We ran DFT-r2SCAN on NaAgSiF6 in P21/c and found that its theoretical band gap Eg is 3.8 eV.

When NiPtS2 in Pmna is calculated with DFT-HSE06, the theoretical band gap Eg is 1.7 eV.

We ran DFT-r2SCAN on AlVN2 in P6_3/mmc and found that its theoretical band gap Eg is 0.7 eV.

When Na2In3Bi3 in P3m1 is calculated with DFT-PBEsol, the theoretical band gap Eg is 0.0 eV.